Simulation summary

PBEsol on HSE06 geometries run on wurtzite GaN (P63mc), Fe on Ga's site next to S on N's site, charge 0, spin 2, about Cs symmetry, nucleus: Ga with 4 N at 1.91 to 1.97 Å, 3.15 Å from the atom with the most spin, mean of 2 alike finished: quadrupole coupling eQVzz/h of ⁶⁹Ga = -8.80 MHz, net spin on the atom (in its Voronoi cell) = 0.012 electrons
r²SCAN on HSE06 geometries run on monoclinic gallium(III) oxide, S_O-Be_Ga pair, charge 0, spin 1/2, on the Ga site with 4 O at a mean 1.84 Å and the O site with 3 Ga at a mean 1.91 Å, about Cs symmetry, nucleus: Ga with 4 O at 1.83 to 1.87 Å, 3.25 Å from the atom with the most spin, mean of 2 alike (remark: this charge is never the stable one) finished: quadrupole coupling eQVzz/h of ⁶⁹Ga = 15.6 MHz, net spin on the atom (in its Voronoi cell) = 0.000 electrons